r2SCAN-D4//ωB97X-D3(BJ) gives the gas-phase dissociation SnH2(NMe3) → SnH(NMe3) + H (remark: not checked against measurements) a bond cleavage energy at 0 K of 2.69 eV. PBE0-D3(BJ)//ωB97X-D3(BJ) predicts that gaseous GaFI2 (name: fluorodiiodogallium) (remark: not checked against measurements; probably a little low, as the bonds to iodine come out too short) has an electron affinity (vertical) of 0.86 eV and an anion VDE of 3.04 eV. harmonic transition-state theory on RPBE//rev-vdW-DF2 predicts that the reaction Al(EtCp)(CH3)* → Al(EtCp)* + CH3* on Al-terminated RuAl(100) has a decadic logarithm of the forward rate coefficient in s⁻¹ at 200 °C of 0.3, a decadic logarithm of the forward rate coefficient in s⁻¹ at 300 °C of 2.6, a decadic logarithm of the forward rate coefficient in s⁻¹ at 400 °C of 4.2 and a 300 °C reverse rate constant per site at unit coverages, log10(k/s⁻¹) of 1.4. r²SCAN gives MnP-type PdSi(010) roughened by a half-monolayer strip of its own atoms between two straight steps (step-to-step spacing L ≈ 12.3 Å, 137 Å² periodic surface cell) (remark: not checked against measurements) a k∥-conserving fraction of electron reflection of 0.41 and an interband reflection probability of electrons of 0.42.